La-Ir-Pt compound LaIrPt (P-6m2); r2SCAN; number of electrons in occupied 5d states per Pt atom: 8.9; DOS-weighted average of E − E_F over occupied Pt 5d states: -3.42 eV
NaPb2ICl4 (C2/m); r²SCAN+rVV10; number of electrons in occupied 6s states per Pb atom: 2.0; occupied Pb 6s band center relative to the valence band maximum: -6.77 eV; number of electrons in occupied 6p states per Pb atom: 1.3; number of electrons in occupied 5p states per I atom: 5.3; occupied I 5p band center relative to the valence band maximum: -1.06 eV; number of electrons in occupied 3p states per Cl atom: 5.5
Ca2IrZn2 (C2/m); r2SCAN; number of electrons in occupied 5d states per Ir atom: 8.8; DOS-weighted average of E − E_F over occupied Ir 5d states: -2.16 eV; number of electrons in occupied 3d states per Zn atom: 10; DOS-weighted average of E − E_F over occupied Zn 3d states: -7.28 eV
Cs6BrCl5 (C2/m); r²SCAN+rVV10; number of electrons in occupied 5p states per Cs atom: 6.0; occupied Cs 5p band center relative to the valence band maximum: -6.03 eV; number of electrons in occupied 4p states per Br atom: 5.8; occupied Br 4p band center relative to the valence band maximum: -0.11 eV; number of electrons in occupied 3p states per Cl atom: 5.8; occupied Cl 3p band center relative to the valence band maximum: -0.48 eV
potassium zirconium tin fluoride (KZrSnF7) (Pmna); r2SCAN; number of electrons in occupied 3p states per K atom: 6.0; occupied K 3p band center relative to the valence band maximum: -11.84 eV; number of electrons in occupied 4d states per Zr atom: 1.5; occupied Zr 4d band center relative to the valence band maximum: -5.33 eV; number of electrons in occupied 5s states per Sn atom: 1.7; occupied Sn 5s band center relative to the valence band maximum: -3.12 eV
SnB5O7F3 (Cmc21); r2SCAN; number of electrons in occupied 5s states per Sn atom: 1.9; occupied Sn 5s band center relative to the valence band maximum: -2.78 eV; number of electrons in occupied 5p states per Sn atom: 0.7; occupied Sn 5p band center relative to the valence band maximum: -4.16 eV; number of electrons in occupied 2p states per B atom: 1.0; occupied B 2p band center relative to the valence band maximum: -6.26 eV
C24H24O18Yb2 (P-1); r²SCAN+rVV10; number of electrons in occupied 2p states per C atom: 2.6; occupied C 2p band center relative to the valence band maximum: -4.49 eV; number of electrons in occupied 2p states per O atom: 4.8; occupied O 2p band center relative to the valence band maximum: -3.44 eV
C13H11N (P21); r²SCAN+rVV10; number of electrons in occupied 2p states per C atom: 2.8; occupied C 2p band center relative to the valence band maximum: -5.26 eV; number of electrons in occupied 1s states per H atom: 0.7; occupied H 1s band center relative to the valence band maximum: -6.32 eV; number of electrons in occupied 2p states per N atom: 3.7; occupied N 2p band center relative to the valence band maximum: -6.39 eV
Zr-Fe-In compound Zr4Fe2In5 (P2/m); r2SCAN; number of electrons in occupied 4d states per Zr atom: 3.1; DOS-weighted average of E − E_F over occupied Zr 4d states: -1.95 eV; number of electrons in occupied 3d states per Fe atom: 6.8; DOS-weighted average of E − E_F over occupied Fe 3d states: -1.98 eV; number of electrons in occupied 5s states per In atom: 1.1; DOS-weighted average of E − E_F over occupied In 5s states: -5.86 eV
francium cobalt oxide (Fr6Co2O5) (Cm); r²SCAN+U+rVV10; number of electrons in occupied 3d states per Co atom: 7.2; occupied Co 3d band center relative to the valence band maximum: -3.06 eV; number of electrons in occupied 2p states per O atom: 5.3; occupied O 2p band center relative to the valence band maximum: -2.19 eV
iron aluminum germanide (Fe3Al2Ge) (P63/mmc); r2SCAN; number of electrons in occupied 4p states per Ge atom: 3.0; DOS-weighted average of E − E_F over occupied Ge 4p states: -4.59 eV
Zr-Ti-In compound Zr2TiIn3 (Cmmm); r2SCAN; number of electrons in occupied 4d states per Zr atom: 3.2; DOS-weighted average of E − E_F over occupied Zr 4d states: -1.68 eV; number of electrons in occupied 3d states per Ti atom: 2.8; DOS-weighted average of E − E_F over occupied Ti 3d states: -1.35 eV; number of electrons in occupied 5s states per In atom: 1.1; DOS-weighted average of E − E_F over occupied In 5s states: -6.24 eV
La4RuIn (F-43m); r2SCAN; number of electrons in occupied 5s states per In atom: 1.2; DOS-weighted average of E − E_F over occupied In 5s states: -5.42 eV; number of electrons in occupied 5p states per In atom: 2.1; DOS-weighted average of E − E_F over occupied In 5p states: -1.83 eV
LuMo2O7F (P2/c); r2SCAN; number of electrons in occupied 5d states per Lu atom: 1.0; occupied Lu 5d band center relative to the valence band maximum: -3.27 eV; number of electrons in occupied 4f states per Lu atom: 14; occupied Lu 4f band center relative to the valence band maximum: -1.31 eV; number of electrons in occupied 4d states per Mo atom: 3.3; occupied Mo 4d band center relative to the valence band maximum: -3.89 eV
strontium palladium tin germanide (Sr2Pd4SnGe3) (P-4m2); r2SCAN; number of electrons in occupied 4s states per Ge atom: 1.5; DOS-weighted average of E − E_F over occupied Ge 4s states: -8.68 eV; number of electrons in occupied 4p states per Ge atom: 3.0; DOS-weighted average of E − E_F over occupied Ge 4p states: -2.99 eV
Ba-Pt-Au-Sn compound Ba2Pt4AuSn3 (P-4m2); r2SCAN; number of electrons in occupied 5p states per Ba atom: 6.0; DOS-weighted average of E − E_F over occupied Ba 5p states: -13.38 eV; number of electrons in occupied 5d states per Pt atom: 9.2; DOS-weighted average of E − E_F over occupied Pt 5d states: -3.06 eV; number of electrons in occupied 5d states per Au atom: 9.7; DOS-weighted average of E − E_F over occupied Au 5d states: -4.11 eV
Sc5Ge2Sb2 (Cmce); r2SCAN; number of electrons in occupied 3d states per Sc atom: 1.9; DOS-weighted average of E − E_F over occupied Sc 3d states: -2.15 eV; number of electrons in occupied 4s states per Ge atom: 1.4; DOS-weighted average of E − E_F over occupied Ge 4s states: -8.86 eV; number of electrons in occupied 4p states per Ge atom: 3.3; DOS-weighted average of E − E_F over occupied Ge 4p states: -2.73 eV
Y-Rh-Zn-Ga compound Y2Rh5Zn2Ga (P4/mbm); r2SCAN; number of electrons in occupied 4d states per Y atom: 2.1; DOS-weighted average of E − E_F over occupied Y 4d states: -2.68 eV; number of electrons in occupied 4d states per Rh atom: 8.5; DOS-weighted average of E − E_F over occupied Rh 4d states: -2.13 eV; number of electrons in occupied 3d states per Zn atom: 9.9; DOS-weighted average of E − E_F over occupied Zn 3d states: -7.24 eV
Na3Pu2SbTe6 (C2/m); r²SCAN+rVV10; number of electrons in occupied 5s states per Te atom: 1.7; occupied Te 5s band center relative to the valence band maximum: -10.40 eV; number of electrons in occupied 5p states per Te atom: 4.6; occupied Te 5p band center relative to the valence band maximum: -1.87 eV
CsV2O4(IO3)3 (Ima2); r2SCAN; number of electrons in occupied 2p states per O atom: 4.8; occupied O 2p band center relative to the valence band maximum: -2.59 eV
C18H18CoN4O6 (P-1); r²SCAN+rVV10; number of electrons in occupied 2p states per C atom: 2.6; occupied C 2p band center relative to the valence band maximum: -5.80 eV; number of electrons in occupied 2p states per O atom: 4.8; occupied O 2p band center relative to the valence band maximum: -5.02 eV
C12H10Cl2N2 (P-1); r²SCAN+rVV10; number of electrons in occupied 2p states per C atom: 2.8; occupied C 2p band center relative to the valence band maximum: -5.02 eV; number of electrons in occupied 1s states per H atom: 0.7; occupied H 1s band center relative to the valence band maximum: -5.11 eV; number of electrons in occupied 2p states per N atom: 3.5; occupied N 2p band center relative to the valence band maximum: -3.47 eV
vanadium nickel phosphide (V3NiP4) (Pm); r2SCAN; number of electrons in occupied 3d states per V atom: 4.0; DOS-weighted average of E − E_F over occupied V 3d states: -2.22 eV; number of electrons in occupied 3d states per Ni atom: 8.8; DOS-weighted average of E − E_F over occupied Ni 3d states: -2.68 eV; number of electrons in occupied 3p states per P atom: 3.7; DOS-weighted average of E − E_F over occupied P 3p states: -4.23 eV
SnB4O7 (Pmn21); r2SCAN; number of electrons in occupied 2p states per O atom: 4.9; occupied O 2p band center relative to the valence band maximum: -5.00 eV